Computed values

BaWO3 (No. 221) / r2SCAN meta-GGA / DOS within ~0.2 eV of E_F: 0.340 states/eV per atom / Hill shear modulus: 99.95 GPa / VRH-averaged elastic modulus E: 258.0 GPa / stiffness matrix element C11: 380.6 GPa / stiffness matrix element C12: 118.1 GPa / stiffness matrix element C44: 83.19 GPa
Ni2GeSi (Pmm2), +3% uniaxial strain along [100] / GGA-PBE / DOS within ~0.4 eV of E_F: 0.296 states/eV per atom
PtCuAl2 (No. 99) / revTPSS / DOS within ~0.2 eV of E_F: 0.327 states/eV per atom / average electron speed at the Fermi level: 8.025 10⁵ m/s
Cu3Au-type Pt3Zn / CHGNet 0.3.0 (machine-learned potential) / Hill shear modulus: 28.74 GPa / VRH-averaged elastic modulus E: 82.43 GPa / stiffness matrix element C11: 236.9 GPa / stiffness matrix element C12: 194.5 GPa / stiffness matrix element C44: 35.19 GPa / Poisson's ratio (Hill): 0.434
zinc-blende AlP, strained +2.25% in shear between [110] and [001] / PBE+D3 (remark: doubtful: it includes the strain energy of another functional's geometry) / E_strained − E_unstrained: 2.056 meV/atom
Ti4NiP (No. 124), (100) plane strained biaxially by -1.5% / PET-OMat-S (machine-learned potential) / E_strained − E_unstrained: 4.237 meV/atom / direction-averaged in-plane stress σ_ip (positive for tension): -3.150 GPa
ordered Sn0.5Ge0.5O2 (No. 113), strained +3% in shear between [001] and [110] / GGA-PBEsol / CBM effective mass: 0.19 m0
Ru3Co2Al5 (P2/m), +1.5% uniaxial strain along [100], other dimensions held / PW91 / DOS within ~0.2 eV of E_F: 0.629 states/eV per atom
AuBiCl4 (C2/m) / mBJ / CBM effective mass: 0.99 m0
CaNi2Pb2O7 (No. 36) / PBE+U / magnetic moment per atom: 0.00 μB per atom
C, sheet, -1% uniaxial strain in its plane, at right angles to a shortest lattice vector / AIREBO (force field) (remark: without LO-TO splitting) / top zone-centre optical mode: 1850 cm-1
MgCdHg2Te4 (Pmm2) / PET-MAD-S 1.6 (machine-learned potential) / lowest zone-centre optic mode frequency (negative when imaginary): 18.08 cm-1
ordered W0.5Mo0.5S2, sheet, both in-plane lattice constants changed by +1% / GGA-PBE / ionization energy: 5.76 eV
Na2ZnHfO4 (No. 12), strained +3.6% in shear between [010] and [100] / SevenNet-l3i5+D3(BJ) (machine-learned potential) (remark: without LO-TO splitting) / top zone-centre optical mode: 605 cm-1
MoC (P63/mmc), at 10 GPa / r2SCAN meta-GGA / DOS within ~0.4 eV of E_F: 0.332 states/eV per atom
ordered SnS0.5Se1.5 (No. 156), at p = 6 GPa / PBE+D3(BJ) / volume strain ε_V: -11.36 %
CaPtCdSn (Amm2) / MACE-MPA-0 (machine-learned potential) / lowest zone-centre optic mode frequency (negative when imaginary): 56.31 cm-1
Be (No. 194) / PET-OMAD-S (machine-learned potential) / B_0: 119 GPa; vs measured: bulk modulus 110 GPa (hcp)
MnP-type CrP, +1.5% biaxial strain in (001), no Poisson relaxation / r2SCAN meta-GGA / DOS within ~0.2 eV of E_F: 0.766 states/eV per atom / E_strained − E_unstrained: 7.398 meV/atom / direction-averaged in-plane stress σ_ip (positive for tension): 6.435 GPa
ordered In0.5Ga0.5P (No. 156) / GGA-PBE / theoretical minimum direct band gap: 0.646 eV; vs measured: In0.5Ga0.5P (alloy, F-43m): band gap 1.9 eV (298 K, direct, disordered, lattice-matched to GaAs, spectroscopic ellipsometry)
ordered In0.5Ga0.5S0.25Se0.75 (No. 156), (0001) plane strained biaxially by +4.5% / PET-OMat-S+D3(BJ) (machine-learned potential) / lowest zone-centre optic mode frequency (negative when imaginary): 19.88 cm-1
ordered CdGe0.5Si0.5O3 (No. 146) / SevenNet-0 (machine-learned potential) / stiffness matrix element C44: 26.06 GPa / Poisson's ratio (Hill): 0.360 / aggregate compressional wave velocity V_P: 5.874 km s⁻¹ / transverse sound velocity v_t of the polycrystalline aggregate: 2.746 km s⁻¹ / Debye temperature from elastic constants: 410.5 K
Pb2ZnSeTe2 (P3m1), at 1.5 GPa / revTPSS / theoretical band-gap energy: 0.21 eV
ZrSi2O6 (No. 5) / GGA-PBEsol (remark: without LO-TO splitting) / top zone-centre optical mode: 1065 cm-1